Calculations on Ca2NI (R-3m) with r2SCAN+rVV10 yield a density ρ of 4.09 g/cm³, an energy relative to competing phases of -87 meV/atom and a cohesive energy per atom of 4.09 eV atom⁻¹.
Calculations on In2Ag2GeS6 (Cc) with r2SCAN yield a density ρ of 4.54 g/cm³, an energy relative to competing phases of 0 meV/atom and a cohesive energy per atom of 3.45 eV atom⁻¹. As measured, In2Ag2GeS6 (Cc) has a density of 4.653 g/cm³ (monoclinic, calculated from X-ray cell).
With r2SCAN+rVV10, we obtain for Hg2SiSe2S2 (C2) a density ρ of 6.37 g/cm³, an energy relative to competing phases of 61 meV/atom and a cohesive energy per atom of 2.96 eV atom⁻¹.
Calculations on Sc2Sb (P4/nmm) with r2SCAN yield a density ρ of 5.04 g/cm³, an energy relative to competing phases of -31 meV/atom, a cohesive energy per atom of 4.43 eV atom⁻¹ and a total density of states (TDOS) at E_F of 0.62 per eV per atom.
With PBEsol, we obtain for V5Ti (C2/m) a density ρ of 6.21 g/cm³, an energy relative to competing phases of 43 meV/atom and a total density of states (TDOS) at E_F of 1.82 per eV per atom.
With r2SCAN, we obtain for Cs2Ca2TeO6 (R-3) a density ρ of 4.57 g/cm³, an energy relative to competing phases of 17 meV/atom and a cohesive energy per atom of 4.42 eV atom⁻¹.
With r2SCAN, we obtain for Ga2Hf5C3 (R-3m) a density ρ of 11.45 g/cm³, an energy relative to competing phases of 9 meV/atom, a cohesive energy per atom of 6.94 eV atom⁻¹ and a total density of states (TDOS) at E_F of 0.23 per eV per atom.
With PBEsol, we obtain for Zr5Pb3O (P63/mcm) a density ρ of 10.10 g/cm³, an energy relative to competing phases of 27 meV/atom and a total density of states (TDOS) at E_F of 0.51 per eV per atom.
Calculations on PdCoP (P4/nmm) with r2SCAN yield a density ρ of 8.76 g/cm³, an energy relative to competing phases of -60 meV/atom, a cohesive energy per atom of 4.61 eV atom⁻¹ and a total density of states (TDOS) at E_F of 0.23 per eV per atom.
With r2SCAN, we obtain for Ga3AgAs2Se2 (Fmm2) a density ρ of 5.42 g/cm³, an energy relative to competing phases of 67 meV/atom and a cohesive energy per atom of 3.20 eV atom⁻¹.
Calculations on Be2TeS (I-42d) with r2SCAN+rVV10 yield a density ρ of 4.09 g/cm³, an energy relative to competing phases of 69 meV/atom and a cohesive energy per atom of 4.12 eV atom⁻¹.
With r2SCAN, we obtain for calcium polonide (Fm-3m) a density ρ of 5.91 g/cm³, an energy relative to competing phases of -429 meV/atom and a cohesive energy per atom of 3.78 eV atom⁻¹. In experiments on CaPo (Fm-3m), the density is 6.04 g/cm³ (halite type).
Calculations on Rh6HfGe3P (P-6m2) with r2SCAN yield a density ρ of 10.76 g/cm³, an energy relative to competing phases of 77 meV/atom, a cohesive energy per atom of 5.61 eV atom⁻¹ and a total density of states (TDOS) at E_F of 0.46 per eV per atom.
With HSE06, we obtain for Ni9ZnO10 (P-1) a density ρ of 6.83 g/cm³ and an energy relative to competing phases of 16 meV/atom.
Calculations on NiTh2C (Cmcm) with r2SCAN yield a density ρ of 11.02 g/cm³, an energy relative to competing phases of -17 meV/atom, a cohesive energy per atom of 6.46 eV atom⁻¹ and a total density of states (TDOS) at E_F of 0.68 per eV per atom.
Calculations on MoTiC2 (R-3m) with r2SCAN yield a density ρ of 6.85 g/cm³, an energy relative to competing phases of 109 meV/atom, a cohesive energy per atom of 6.91 eV atom⁻¹ and a total density of states (TDOS) at E_F of 0.31 per eV per atom.
Calculations on Ba3Si6O12N2 (P-3) with r2SCAN+rVV10 yield a density ρ of 4.25 g/cm³, an energy relative to competing phases of -21 meV/atom and a cohesive energy per atom of 6.44 eV atom⁻¹.
Calculations on cadmium oxide (Fm-3m) with r2SCAN yield a density ρ of 8.18 g/cm³, an energy relative to competing phases of -339 meV/atom and a cohesive energy per atom of 3.21 eV atom⁻¹. When CdO (Fm-3m) is measured, the density is 8.15 g/cm³ (rock-salt) and the cohesive energy is 3.2 eV per atom (rocksalt).
With r2SCAN, we obtain for tungsten pentoxide (Cmmm) a density ρ of 8.05 g/cm³, an energy relative to competing phases of 67 meV/atom, a cohesive energy per atom of 6.47 eV atom⁻¹ and a total density of states (TDOS) at E_F of 0.16 per eV per atom.
With r2SCAN, we obtain for TlAu5 (P6/mmm) a density ρ of 15.66 g/cm³, an energy relative to competing phases of 18 meV/atom, a cohesive energy per atom of 3.20 eV atom⁻¹ and a total density of states (TDOS) at E_F of 0.47 per eV per atom.
With r2SCAN+U, we obtain for Y3Al3V2O12 (Ia-3d) a density ρ of 4.70 g/cm³ and an energy relative to competing phases of -4 meV/atom.
With r2SCAN, we obtain for FeAl (P4/mmm) a density ρ of 5.44 g/cm³, an energy relative to competing phases of 45 meV/atom, a cohesive energy per atom of 4.33 eV atom⁻¹ and a total density of states (TDOS) at E_F of 0.50 per eV per atom. In experiments on FeAl (Pm-3m), the density is 5.56 g/cm³.
With r2SCAN, we obtain for Y3PbC (Pm-3m) a density ρ of 6.82 g/cm³, an energy relative to competing phases of -26 meV/atom, a cohesive energy per atom of 5.28 eV atom⁻¹ and a total density of states (TDOS) at E_F of 0.45 per eV per atom.
Calculations on silver hexafluorotantalate (P4_2/mcm) with r2SCAN+rVV10 yield a density ρ of 5.85 g/cm³, an energy relative to competing phases of -31 meV/atom and a cohesive energy per atom of 5.08 eV atom⁻¹.
Calculations on AlTa4C3 MAX phase with r2SCAN yield a density ρ of 12.78 g/cm³, an energy relative to competing phases of 4 meV/atom, a cohesive energy per atom of 7.94 eV atom⁻¹ and a total density of states (TDOS) at E_F of 0.35 per eV per atom. In experiments on it, the density is 13.18 g/cm³.
Calculations on Ti3Zn2Ga (Cmmm) with r2SCAN yield a density ρ of 6.16 g/cm³, an energy relative to competing phases of 12 meV/atom, a cohesive energy per atom of 3.67 eV atom⁻¹ and a total density of states (TDOS) at E_F of 0.43 per eV per atom.
Calculations on FeRh2Ge (I4/mmm) with r2SCAN yield a density ρ of 10.30 g/cm³, an energy relative to competing phases of 9 meV/atom, a cohesive energy per atom of 5.26 eV atom⁻¹ and a total density of states (TDOS) at E_F of 0.26 per eV per atom.
With r2SCAN, we obtain for ZrHf5N5 (C2/m) a density ρ of 12.53 g/cm³, an energy relative to competing phases of 49 meV/atom, a cohesive energy per atom of 7.33 eV atom⁻¹ and a total density of states (TDOS) at E_F of 0.30 per eV per atom.
With r2SCAN+rVV10, we obtain for SrBaNBr (R-3m) a density ρ of 5.03 g/cm³, an energy relative to competing phases of 8 meV/atom and a cohesive energy per atom of 4.13 eV atom⁻¹.
Calculations on tristrontium silicate (I4/mcm) with r2SCAN yield a density ρ of 4.83 g/cm³, an energy relative to competing phases of 11 meV/atom and a cohesive energy per atom of 5.91 eV atom⁻¹.
Calculations on Ag3LiO2 (Ibam) with r2SCAN yield a density ρ of 7.18 g/cm³, an energy relative to competing phases of -26 meV/atom and a cohesive energy per atom of 3.31 eV atom⁻¹. As measured, it has a density of 7.04 g/cm³.
With r2SCAN, we obtain for GaCoFe4 (P4/mmm) a density ρ of 8.17 g/cm³, an energy relative to competing phases of 80 meV/atom, a cohesive energy per atom of 4.45 eV atom⁻¹ and a total density of states (TDOS) at E_F of 0.54 per eV per atom.